Within MACE-MPA-0 (machine-learned potential), ScAg₂O₄ (space group I4₁/a) (remark: without LO-TO splitting) is found to have a maximum zone-center phonon frequency (no LO-TO splitting) of 527 1/cm.
Within SevenNet-l3i5 (machine-learned potential), Fe₆CoAl (space group P4/mmm) (remark: without LO-TO splitting) is found to have a maximum zone-center phonon frequency (no LO-TO splitting) of 363 1/cm.